HSE06 gives a manganese–indium defect pair (Mn<sub>Ga</sub>–In<sub>Ga</sub>) in alpha-GaN (charge -1, spin 5/2, about Cs symmetry, nucleus: Ga with 4 N at 1.90 to 1.96 Å, 3.18 Å from the atom with the most spin, mean of 2 alike) (remark: the isotropic part lacks core polarization) a gallium-69 contact hyperfine constant of 8.28 MHz and a b(⁶⁹Ga) (axial hf term, A∥ = a + 2b) of 0.54 MHz.
r²SCAN ΔSCF on r²SCAN+rVV10 geometries gives a C atom (in C3H9Si; bonded to 3 H and Si; one of 3 alike) of reacted SiHMe3 (split into C3H9Si (on O) and H (on Zn)) on hydroxylated wurtzite ZnO(0001), with 5.6 bridging OH per nm² (coverage 0.92 per nm²) (remark: not checked against measurements; the slab has an unscreened polarization field; other products may be lower) a core-level C 1s binding-energy shift (relative to C bonded to 3 H and Si in gaseous SiHMe3) of -2.68 eV, an initial-state part of the C 1s shift (relative to C bonded to 3 H and Si in gaseous SiHMe3) of -1.73 eV and a final-state (screening) part of the C 1s shift (relative to C bonded to 3 H and Si in gaseous SiHMe3) of -0.95 eV.
harmonic transition-state theory on optB88-vdW//rev-vdW-DF2 predicts that cyclo[C(CH<sub>3</sub>)(SiI)CHCHCHCH]* → (MeCp)* + SiI* on the Sc/Si-terminated ScSi(010) surface (c < a < b setting) (remark: the same calculation in rev-vdW-DF2 missed its lab check on barriers; the path may rise further; the barrier may be far too high, as the path may not begin at the reactant's lowest pose; only an estimate, as no saddle converged; further bonds break past the saddle) has a log10 of the rate constant of the forward reaction in s⁻¹ at 200 °C of 4.3, a log10 of the rate constant of the forward reaction in s⁻¹ at 300 °C of 5.8, a log10 of the rate constant of the forward reaction in s⁻¹ at 400 °C of 6.9 and a 300 °C reverse rate constant per site at unit coverages, log10(k/s⁻¹) of -21.2.
binary-encounter-Bethe (BEB) theory on G0W0 levels//ωB97X-D3(BJ) predicts that gaseous Ir(C5Me5)(cod) (name: (1,5-cyclooctadiene)(pentamethylcyclopentadienyl)iridium) (remark: not checked against measurements) has a peak value of the total electron ionisation cross-section Q<sub>ion</sub> of 58.9 Å² and an electron energy at the ionization cross section maximum of 69 eV.
r²SCAN+rVV10 predicts that a shorted W(110)/w-Al<sub>0.67</sub>Sc<sub>0.33</sub>N(0001)/Al(111) stack, listed bottom/film/top (8 cation planes thick, ordered alloy with zigzag chains of the rarer cation, bcc W and fcc Al strained to fit the film, abrupt single-domain model, polarized toward the top interface, at the interface that the polarization points toward) (remark: not checked against measurements) has an Al(film)–Al(electrode) contacts per unit interface area of 3.6 per nm², a nearest film aluminum to electrode aluminum distance of 2.73 Å, a mean separation of contacting Al atoms, one in the film and one in the electrode of 2.74 Å, an areal density of Sc(film)–Al(electrode) contacts of 10.9 per nm², a minimum Sc(film)–Al(electrode) interatomic distance d<sub>min</sub> of 3.09 Å and a mean contact distance d(Sc_film–Al_electrode) of 3.12 Å.
RPBE on rescaled r²SCAN geometries gives the O-S pair (interstitial O and S on Mo's site) in Mo (Im-3m) (108-site supercell) (remark: not checked against measurements; the interaction reaches far, so further shells and periodic images may matter; only an order of magnitude, with no vibrational entropy) a log₁₀ K<sub>pair</sub> at 100 °C (dilute-limit equilibrium ratio of pair concentration to the product of isolated-solute concentrations, all per host atom) of 22.5 and a log₁₀ K<sub>pair</sub> at 400 °C (dilute-limit equilibrium ratio of pair concentration to the product of isolated-solute concentrations, all per host atom) of 12.3.
PBEsol on HSE06 geometries gives a sulfur–aluminum defect pair (S<sub>C</sub>–Al<sub>C</sub>) in diamond (C) (charge 0, spin 1/2, about Cs symmetry, nucleus: S with 3 C at 1.71 to 1.72 Å and 1 Al at 2.01 Å, part of the defect and with the most spin) (remark: the isotropic part lacks core polarization) a ³³S Fermi contact hyperfine coupling of 232 MHz and a dipolar part T of the ³³S hyperfine tensor (A∥ = A<sub>iso</sub> + 2T) of 15.7 MHz.
r²SCAN gives Ag on Zr's site in monoclinic ZrO2 (P21/c) (net spin 1 μB at charge 0 and 0 μB at charge -1) (remark: one charge is never the lowest (negative U); the same atoms are lower as another defect; from an extrapolated curve; such barriers missed their lab check, and real ones can be far lower) a classical electron trapping barrier from configuration-coordinate potential energy curves, defect charge 0 before capture of 1.68 eV and a Marcus barrier for electron capture in charge state 0 of 1.58 eV.
RPBE//r²SCAN+rVV10 gives the reaction F(g) → F(surface) on initially bare Nb(110), after adsorbing 26.1 F per nm² (0.92 nm² cell) (remark: r2SCAN+rVV10 missed its lab check; a rebuilt layer, which a real surface needn't reach) a coverage-averaged reaction energy, 0 → this coverage of -4.83 eV.
optB86b-vdW on r²SCAN geometries gives a platinum atom occupying a niobium lattice site in Nb<sub>4</sub>N<sub>3</sub> (I4/mmm, No. 139) (lowest-energy inequivalent site) (remark: not checked against measurements) a heat of solution of platinum (references: bulk Pt and bulk Nb) of 3.03 eV.
binary-encounter-Bethe (BEB) theory on G0W0 levels//ωB97X-D3(BJ) gives gaseous GaBr2I (name: dibromoiodogallium) (remark: not checked against measurements) an electron energy at the ionization cross section maximum of 60 eV.
r²SCAN predicts that a vacancy–magnesium defect pair (V<sub>P</sub>–Mg<sub>Ga</sub>) in zinc blende GaP (F-43m, No. 216) (energetically preferred configuration in each charge state) (remark: not checked against measurements) has a relaxation volume of the defect with charge -2, electron chemical potential at the VBM of -14.7 Å^3, a defect relaxation volume in charge state -2 at E<sub>F</sub> = E<sub>CBM</sub> of -8.6 Å^3, a lowest (most negative or least positive) strain derivative of the formation energy among defect orientations, (001) biaxial tension, charge state -2, Fermi level at the valence band maximum of 22 meV/%, a maximum dE_f/dε over defect orientations for biaxial tensile strain in the (001) plane, q = -2, E<sub>F</sub> at the VBM of 234 meV/%, a minimum ∂E<sub>form</sub>/∂ε over orientations, uniaxial tension along [110] with lateral relaxation, charge state -2, Fermi level at E<sub>v</sub> of -24 meV/% and a max ∂E<sub>form</sub>/∂ε for [110] uniaxial stress, tension positive, maximum taken over orientations, charge state q = -2, ε<sub>F</sub> = VBM of 141 meV/%.
HSE06 + a hydrogenic model with r²SCAN's band mass gives the gold interstitial in tetragonal GeO<sub>2</sub> (remark: a lower state may be missing; spin-orbit coupling matters here, and is left out; not converged with the cell's size; less sure for a partly filled d or f shell; the host's gap may be too narrow; this method missed its lab check) a (+1/0) thermodynamic transition level above the valence band edge of 3.75 eV and a (+1/0) thermodynamic transition level below the conduction band edge of 0.02 eV.
PBEsol ΔSCF on r²SCAN geometries gives P on In's site next to Sn on In's site in zinc-blende InP (F-43m) (charge +1, atom: P with 3 P at 2.24 Å, part of the defect) (remark: such values missed their lab check, which had only other elements; one k-point can split like atoms by about 0.3 eV) a ΔE<sub>B</sub>(P 2p) relative to the perfect crystal of 1.70 eV.
r²SCAN+rVV10 predicts that SiHMe3 adsorbed on Si(111), with one Cl on each top Si atom (molecular adsorption, coverage 0.87 nm⁻²) has a net atoms-in-molecules (Bader) charge on the adsorbate of 0.00 e and an adsorption-induced vacuum level shift of 0.20 eV.
PBEsol on HSE06 geometries predicts that a silicon–aluminum defect pair (Si<sub>Hf</sub>–Al<sub>Zr</sub>) in ordered Hf<sub>0.5</sub>Zr<sub>0.5</sub>O<sub>2</sub> (Pc, No. 7) (polar orthorhombic phase, Hf and Zr in alternate (001) planes, charge 0, spin 1/2, about C1 symmetry, nucleus: Hf with 7 O at 2.00 to 2.74 Å, 2.74 Å from the atom with the most spin) (remark: a lower, rearranged state exists; the isotropic part lacks core polarization) has an A<sub>iso</sub>(¹⁷⁷Hf) of -4.78 MHz and a ¹⁷⁷Hf dipolar HFC A<sub>dip</sub> (A∥ = A<sub>iso</sub> + 2A_dip) of 0.15 MHz.
HSE06//r²SCAN+rVV10 gives β-Si3N4(0001) with 6.0 OH and 6.0 NH per nm², after adsorbing 2.7 HCl per nm² (1.50 nm² cell) (remark: a rebuilt layer, which a real surface needn't reach; the starting surface has a lower form) an E<sub>vac</sub>(modified) − E<sub>vac</sub>(unmodified), each relative to the potential deep in the slab of -0.90 eV.
r²SCAN on r²SCAN+rVV10 geometries gives a C atom (in C10H10Ni; bonded to H and 2 C, and to Si of the surface) of reacted NiCp2 (turned into C11H13Ni (with CH3 from the slab, on Si)) on α-cristobalite SiO2(101) with 2.4 OSiMe3 and 2.4 OH per nm² (coverage 0.61 per nm²) (remark: one of several forms of this termination; other products may be lower) a Bader charge on C in the ground state of -0.66 e, a Bader charge on C in the core-hole state, including the charge of the hole of -1.32 e and a Bader electrons gained by the adsorbate upon core-hole creation (overestimates the charge transfer) of 0.33.
r²SCAN molecular dynamics gives one impact of a neutral 25 eV Kr atom on fluorinated monoclinic HfO2(-111), with 18.3 F per nm² (incident along the normal, aimed at a point 0.1 Å from the highest Hf atom, on a line that passes 0.54 Å from F 1.8 Å above the top and 0.10 Å from Hf at the top, slab at 0 K, depths below the host's highest atom, negative above it) (remark: one trajectory, not a mean) a projectile d<sub>NN</sub> (t = 1.3 fs) of 3.35 Å, a projectile d<sub>NN</sub> (t = 9.8 fs) of 2.71 Å, a projectile d<sub>NN</sub> (t = 18.4 fs) of 2.12 Å, a projectile d<sub>NN</sub> (t = 29.1 fs) of 1.79 Å, a projectile d<sub>NN</sub> (t = 41.1 fs) of 2.37 Å and a projectile d<sub>NN</sub> (t = 56.6 fs) of 2.13 Å.
r²SCAN on HSE06 geometries gives C on O's site next to F on O's site in bixbyite In2O3 (Ia-3) (charge 0, spin 1/2, about C1 symmetry) (remark: this charge is never the stable one) a sum of C atomic spin populations of 0.67 electrons, a sum of F atomic spin populations of 0.01 electrons, a sum of In atomic spin populations of 0.08 electrons and a sum of O atomic spin populations of 0.24 electrons.
RPBE on rescaled r²SCAN geometries predicts that the chlorine interstitial in IrO<sub>2</sub> (P4<sub>2</sub>/mnm, No. 136) (another low-energy configuration, substitutional Cl on the O sublattice with the ejected O left off-lattice, Cl with 3 Ir and 5 O neighbors and 0.38 Å from the closest O site of the perfect crystal) (remark: not checked against measurements) has an E − E<sub>ref</sub> (no ZPE, ref. = most stable site in r2SCAN, with Cl adjacent to 3 Ir + 2 O and host O moved off-lattice) of 0.04 eV.
HSE06-D3(BJ)//r²SCAN+rVV10 gives the etch step *AlF3 + *O + HF(g) + HF(g) → *AlF3-F + *O-H + HF(g), where F is shared with Al (HF splitting its H-F bond over AlF3 and O, with a second HF as the proton's relay) on fluorinated α-Al2O3(1-102), with 8.2 terminal F and 8.2 bridging F per nm² (1.22 nm² cell) (remark: not checked against measurements; the surface is metastable, as it has a lower form) a reaction energy ΔE = E(separated products) − E(separated reactants) of -1.30 eV.
LAK on r²SCAN geometries predicts that the O atom (of those within 4 Å) whose 1s level changes most at an O vacancy holding one H (charge -1; with two electrons trapped on metals) in amorphous In-Ga-Zn oxide (In:Ga:Zn = 1:1:2) (remark: such values missed their lab check; a learned potential made the glass; most sites may ionize in a larger cell; some sites include a lasting rearrangement of the glass; most sites are probably less stable than at charge +1) has an absolute value of C_Q(¹⁷O), averaged over 29 sites of 3.32 MHz, a lower end of the range of ¹⁷O C_Q magnitudes across 29 sites of 1.07 MHz, a maximum absolute nuclear quadrupole coupling constant C_Q of oxygen-17 among 29 sites of 5.12 MHz, a ¹⁷O NQCC (C_Q) magnitude scatter (1σ, N = 29 sites) of 1.16 MHz, a mean absolute ¹⁷O NQCC (C_Q) for the 3 sites with a first coordination shell of 1 Ga and 2 Zn of 3.64 MHz and a mean absolute ¹⁷O NQCC (C_Q) for the 3 sites with a first coordination shell of 1 Ga and 3 Zn of 2.67 MHz.
ωB97M-V/SMD//B3LYP-D4 gives Ge-Si bond breaking by F⁻(aq) in SiGe modeled as a GeH<sub>2</sub>(SiH<sub>3</sub>)-SiH<sub>3</sub> cluster (explicit solvation by 6 further H2O, 1 mol dm⁻³ etchant, direct mechanism involving no adduct, as an alternative to the lowest route found) (remark: this method missed its lab check; rough, as a constrained structure stands in for a saddle; ωB97M-V's barriers for Ge and SiGe are far above those from measured etch rates) a ΔG‡(25 °C, largest rise from reactants or any earlier minimum) of 174.7 kJ mol⁻¹.
HSE06 ΔSCF on r²SCAN+rVV10 geometries predicts that a C atom (bonded to 3 H and O) of intact adsorbed MeOH on clean In<sub>0.5</sub>Ga<sub>0.5</sub>As(110) surface (adsorbed at a surface density of 0.69 × 10¹⁴ per cm²) (remark: its lab check passed, but had no case like this; the alloy is an ordered stand-in; less sure, as electrons probably drifted into a level that the hole pulls down) has a C 1s core ionization energy (relative to the vacuum level of the surface with no adsorbate, calibrated using one experimental peak) of 291.69 eV.
HSE06 predicts that Ga on Ge's site next to S on Ge's site in diamond-cubic Ge (Fd-3m) (at the measured lattice, charge 0, spin 1/2, about C3v symmetry, nucleus: Ge with 4 Ge at 2.45 to 2.46 Å, 3.94 Å from the atom with the most spin, mean of 6 alike) (remark: the cell is far too small for this state; sensitive to the k-mesh; rough, as it's sensitive to the k-mesh; the isotropic part lacks core polarization) has a smallest-magnitude principal value of the ⁷³Ge hyperfine tensor of -19.3 MHz, a ⁷³Ge hyperfine principal value A<sub>2</sub> (ordered by magnitude) of -19.8 MHz and a ⁷³Ge A-tensor eigenvalue of largest magnitude of -21.1 MHz.
r²SCAN gives Si substituting for Ru at the coincidence interface of RuAl(110) with N-terminated TiN(111) (substituting for Ru 0.7 Å from the interface plane, one solute atom per 1.64 nm², matched at 13:21 surface cells, rotated by 11.3°, TiN strained by 1.7% and -1.2%) (remark: not checked against measurements; an idealized interface, with no sites tried inside the TiN) a ΔE<sub>seg</sub> from a substitutional site in bulk RuAl (negative = attractive) of -1.09 eV.
RPBE//rev-vdW-DF2 gives the reaction Ni(CO)4(g) + Al(CH3)3(g) → NiAl(s) + 3/2 C2H6(g) + 4 CO(g) (remark: this method missed its lab check, putting depositions too far uphill) an electronic contribution to the reaction energy of 0.51 eV, a reaction free energy at 200 °C with each gas at 1 bar of -1.47 eV, a reaction free energy at 300 °C with each gas at 1 bar of -1.87 eV and a reaction free energy at 400 °C with each gas at 1 bar of -2.26 eV.
r²SCAN predicts that an O atom (bonded to 3 Ga; 3.80 Å from the defect) at an O vacancy holding two H (charge +2; as one H on metal and a hydroxyl; the missing O was bonded to 1 In, 1 Ga and 1 Zn; nearest metals Ga at 2.0 Å, In at 2.2 Å, Zn at 2.2 Å, Ga at 3.2 Å and Ga at 3.8 Å) in amorphous In-Ga-Zn-O (In:Ga:Zn = 1:4:1) (remark: not checked against measurements; a learned potential made the glass; without the cell's charged background, about 0.2 eV higher per unit of positive charge; with the core hole its sign may differ) has an O 1s XPS binding energy shift (initial-state approximation) referenced to the mean of all O sites in the defect-free film of 0.62 eV and an initial-state O 1s core-level shift (CLS) from the same atom's binding energy in the pristine structure of 0.23 eV.
r²SCAN gives a Zn atom (bonded to 4 O; 3.96 Å from the defect) at interstitial H (charge -1; as H on metal; nearest metals Zn at 1.6 Å, Zn at 1.8 Å, Ga at 2.5 Å, Zn at 3.1 Å and Zn at 3.3 Å) in amorphous In-Ga-Zn-O (In:Ga:Zn = 1:3:6) (remark: such values missed their lab check; a learned potential made the glass; usually not the lowest form at this charge; the sign means little, as η is near 1) a zinc-67 quadrupolar coupling C_Q of -12.5 MHz and an asymmetry parameter η of the electric field gradient tensor of 0.96.
r²SCAN+rVV10 predicts that a shorted capacitor of tetragonal (P4mm) BaTiO3 (001) between Fe(001) electrodes (16 cation planes thick, ending in TiO2 below and BaO above, bcc Fe strained to fit the film, abrupt single-domain model, polarized away from the top interface, reached by spontaneous reversal from the opposite polarity, planes counted from the interface that the polarization points away from) (remark: not checked against measurements) has an out-of-plane polar cation–anion displacement in cation layer 13 of 0.10 Å, an out-of-plane polar cation–anion displacement in cation layer 14 of 0.11 Å, an out-of-plane polar cation–anion displacement in cation layer 15 of 0.11 Å and an out-of-plane polar cation–anion displacement in cation layer 16 of 0.05 Å.
LAK on r²SCAN geometries predicts that an O atom (bonded to 1 In and 3 Ga at 1.95 to 2.38 Å) in amorphous In-Ga oxide (In:Ga = 2:1) (defect-free, quenched sample 8) (remark: such values missed their lab check; a learned potential made the glass) has a ¹⁷O QCC (C_Q) of -2.11 MHz.